Relaxed structures from a DFT study of the aqueous equilibrium [Sn(C2H7O7P2)(H2O)3]⁺ ⇌ [Sn(C2H6O7P2)(H2O)2] + H2O + H⁺; ligand, in any protonation state: 1-hydroxyethane-1,1-diphosphonate

They can include metastable forms and fragments. Learned potentials proposed many of the starting structures.

A dissolved species (2 C, 13 H, 10 O, 2 P and 1 Sn atoms, charge +1, singlet), relaxed in B3LYP-D4 in a continuum of water:
28
pbc="F F F"
Sn -2.224 -0.067 2.2
O -0.943 -1.292 -1.595
P 0.614 -1.226 -1.469
O 1.296 -2.37 -0.816
O 1.093 -1.088 -2.972
C 1.066 0.335 -0.592
C 2.433 0.838 -1.063
O 0.044 1.302 -0.868
P 1.09 0 1.233
O -0.255 -0.658 1.575
O 2.239 -1.079 1.443
O 1.401 1.244 1.998
H 3.207 0.07 -0.933
H 2.719 1.725 -0.477
H 2.381 1.115 -2.125
O -2.374 1.13 0.25
O -2.554 -1.965 0.354
O -1.053 1.93 2.871
H -0.097 1.855 2.598
H -2.349 -2.841 0.724
H -1.495 1.183 -0.225
H 0.388 2.193 -0.683
H -3.468 -2.031 0.027
H -3.012 0.77 -0.389
H 2.132 -1.824 0.803
H -1.508 -1.552 -0.8
H -1.394 2.739 2.455
H 0.625 -0.436 -3.525

A dissolved species (2 C, 15 H, 11 O, 2 P and 1 Sn atoms, charge +1, singlet), relaxed in B3LYP-D4 in a continuum of water:
31
pbc="F F F"
Sn -2.094 -1.519 0.972
O 1.402 -0.269 -3.146
P 0.771 0.807 -2.187
O -0.711 0.869 -2.135
O 1.411 2.136 -2.766
C 1.533 0.449 -0.545
C 3.025 0.796 -0.544
O 0.829 1.254 0.41
P 1.284 -1.363 -0.205
O -0.211 -1.635 -0.143
O 2.026 -2.096 -1.282
O 1.92 -1.62 1.221
H 3.458 0.54 0.435
H 3.156 1.873 -0.719
H 3.565 0.241 -1.321
O -2.637 -0.698 -1.152
O -1.552 0.668 1.376
O -0.064 -1.429 2.963
O -4.515 -0.216 1.205
H 1.7 -1.098 -2.661
H 0.932 2.953 -2.54
H 1.401 1.408 1.18
H 1.248 -1.548 1.963
H -1.915 -0.12 -1.529
H -3.456 -0.176 -1.179
H -2.198 1.3 1.02
H -0.667 0.91 0.978
H -0.136 -2.144 3.616
H -0.102 -0.605 3.477
H -4.914 -0.42 2.066
H -4.489 0.754 1.171

A dissolved species (2 C, 11 H, 9 O, 2 P and 1 Sn atoms, charge +1, singlet), relaxed in B3LYP-D4 in a continuum of water:
25
pbc="F F F"
Sn -0.872 1.033 2.494
O -1.32 1.736 0.243
P -1.224 1.106 -1.112
O -2.552 0.47 -1.658
O -0.89 2.133 -2.256
C 0.029 -0.249 -1.086
C 0.211 -0.883 -2.465
O 1.265 0.272 -0.587
P -0.627 -1.472 0.147
O -0.426 -0.871 1.537
O 0.276 -2.775 0.036
O -2.019 -1.802 -0.277
H -0.732 -1.305 -2.837
H 0.958 -1.686 -2.401
H 0.563 -0.125 -3.18
O 1.185 1.678 1.705
O 0.594 -0.112 4.141
H -2.69 -0.429 -1.246
H -0.248 2.83 -2.024
H 1.763 0.685 -1.313
H 1.148 -2.723 0.466
H 1.348 1.197 0.849
H 1.923 1.454 2.298
H 1.03 0.485 4.772
H 1.309 -0.646 3.754

A dissolved species (2 C, 15 H, 11 O, 2 P and 1 Sn atoms, charge +1, singlet), relaxed in B3LYP-D4 in a continuum of water:
31
pbc="F F F"
Sn -2.109 -1.476 0.982
O 1.483 -0.476 -3.135
P 0.795 0.66 -2.292
O -0.689 0.689 -2.293
O 1.423 1.952 -2.961
C 1.509 0.46 -0.603
C 2.992 0.843 -0.585
O 0.759 1.322 0.262
P 1.29 -1.325 -0.122
O -0.201 -1.627 -0.083
O 2.081 -2.125 -1.114
O 1.886 -1.45 1.337
H 3.104 1.905 -0.844
H 3.57 0.241 -1.297
H 3.399 0.678 0.424
O -2.619 -0.766 -1.173
O -1.644 0.753 1.211
O -0.121 -1.261 3.043
O -4.53 -0.15 1.053
H 1.782 -1.253 -2.571
H 0.918 2.772 -2.82
H 1.303 1.536 1.04
H 1.188 -1.365 2.057
H -3.424 -0.223 -1.206
H -1.889 -0.227 -1.592
H -0.74 0.981 0.847
H -1.661 1.067 2.13
H -0.176 -0.431 3.544
H -0.176 -1.967 3.707
H -5.114 -0.511 1.739
H -4.39 0.775 1.311

A dissolved species with 12 outer waters (2 C, 39 H, 23 O, 2 P and 1 Sn atoms, charge +1, singlet), relaxed in B3LYP-D4 in a continuum of water:
67
pbc="F F F"
Sn -1.253 -2.352 1.549
O 2.079 -1.56 -2.52
P 1.552 -0.278 -1.758
O 0.056 -0.177 -1.723
O 2.227 0.898 -2.502
C 2.261 -0.421 -0.056
C 3.736 -0.001 -0.062
O 1.493 0.434 0.789
P 2.1 -2.178 0.517
O 0.614 -2.54 0.523
O 2.938 -3.021 -0.394
O 2.631 -2.187 2.004
H 3.808 1.07 -0.298
H 4.31 -0.567 -0.808
H 4.182 -0.176 0.927
O -1.786 -1.839 -0.677
O -0.989 -0.101 1.573
O 0.547 -1.823 3.538
O -4.284 -0.909 -0.657
H 2.462 -2.265 -1.924
H 1.863 1.907 -2.36
H 1.968 0.586 1.665
H 1.898 -2.011 2.68
H -2.692 -1.427 -0.749
H -1.123 -1.204 -1.06
H -0.082 0.109 1.203
H -0.959 0.249 2.509
H 0.296 -0.941 3.884
H 0.434 -2.474 4.279
H -4.739 -0.941 -1.514
H -4.323 0.024 -0.393
O -1.415 0.621 -3.951
H -0.862 0.324 -3.193
H -2.26 0.916 -3.535
O -0.531 3.251 -4.054
H -0.841 2.312 -4.083
H -1.321 3.765 -3.827
O -1.332 -3.672 -2.734
H -1.545 -3.109 -1.957
H -1.976 -4.396 -2.702
O -0.582 0.743 4.057
H -0.198 1.634 3.873
H -1.33 0.883 4.657
O 1.437 3.214 -2.221
H 0.662 3.301 -2.841
H 1.082 3.282 -1.302
O 0.669 3.018 3.181
H 0.555 3.158 2.209
H 0.711 3.898 3.585
O -1.818 -1.994 -4.963
H -1.65 -2.57 -4.185
H -1.697 -1.079 -4.63
O 0.538 3.004 0.398
H -0.371 2.732 0.136
H 1.002 2.137 0.449
O 2.597 1.047 3.091
H 2.368 0.386 3.764
H 2.005 1.814 3.272
O 0.241 -3.718 5.439
H 0.85 -3.642 6.192
H -0.643 -3.725 5.84
O -1.725 1.659 -0.55
H -1.862 1.141 0.265
H -1.068 1.111 -1.034
O -3.55 1.751 -2.609
H -4.331 1.201 -2.453
H -3.034 1.719 -1.768

A dissolved species with 12 outer waters (2 C, 35 H, 21 O, 2 P and 1 Sn atoms, charge +1, singlet), relaxed in B3LYP-D4 in a continuum of water:
61
pbc="F F F"
Sn -1.992 -0.475 -0.797
O -1.985 0.155 -3.153
P -0.668 0.114 -3.881
O -0.668 -0.67 -5.242
O -0.128 1.522 -4.265
C 0.497 -0.766 -2.76
C 1.956 -0.606 -3.168
O 0.228 -0.246 -1.449
P -0.045 -2.548 -2.681
O -1.191 -2.523 -1.666
O 1.168 -3.381 -2.121
O -0.373 -3.012 -4.072
H 2.129 -1.086 -4.141
H 2.607 -1.081 -2.422
H 2.221 0.457 -3.249
O -1.411 1.916 -0.367
O -0.689 -0.677 1.289
H -0.616 -1.66 -5.052
H -0.399 2.279 -3.619
H 0.846 0.525 -1.163
H 1.527 -3.073 -1.211
H -0.551 1.978 0.085
H -2.091 2.258 0.289
H -1.256 -0.387 2.022
H -0.446 -1.636 1.498
O 1.852 1.511 -0.605
H 1.68 2.481 -0.7
H 1.892 1.318 0.354
O 1.384 4.158 -1.074
H 1.073 4.68 -0.318
H 0.594 4.046 -1.648
O -3.196 2.709 1.418
H -2.736 2.448 2.258
H -3.989 2.152 1.373
O 0.924 -0.238 4.68
H 0.279 0.415 4.992
H 1.201 0.081 3.793
O 1.687 0.449 2.021
H 2.417 -0.182 1.923
H 0.876 -0.006 1.682
O 2.091 -2.513 0.123
H 2.009 -1.551 0.016
H 1.423 -2.747 0.816
O -0.802 3.335 -2.595
H -1.164 2.847 -1.809
H -1.513 3.915 -2.91
O 0.081 -3.11 1.827
H 0.04 -3.173 2.814
H -0.573 -3.728 1.417
O -1.676 2.115 3.592
H -0.804 2.41 3.227
H -1.572 1.167 3.765
O 0.024 -2.845 4.527
H 0.646 -3.375 5.047
H 0.343 -1.912 4.613
O 0.701 3.009 2.536
H 0.573 3.412 1.663
H 1.195 2.182 2.359
O -1.593 -4.5 0.206
H -2.538 -4.516 0.42
H -1.5 -3.822 -0.505
